Computed values

zirconium boride (ZrB2) (P6/mmm), Nb hopping between interstitial positions
functional: optB86b-vdW on r2SCAN geometries
remark: not checked against measurements; may not be converged with the cell's size
dissolution energy of Nb at the rate-limiting saddle point (reference: bulk niobium): 14.43 eV

hafnium metal (Hf) (P6_3/mmc), Be hopping between interstitial positions
functional: r2SCAN
remark: not checked against measurements
dissolution energy of Be at the rate-limiting saddle point (reference: bulk beryllium): 2.65 eV